O interstitial in amorphous Ga-Zn-O (Ga:Zn = 2:1), charge -2, as an oxide ion, with O bonded to Ga at 1.81 Å, Zn at 1.95 Å, Ga at 2.06 Å by r²SCAN (remark: a learned potential made the glass) => wavenumber of the highest harmonic normal mode of the defect in a frozen host 618 cm^-1, net atomic charge of that O from Bader analysis -1.32 e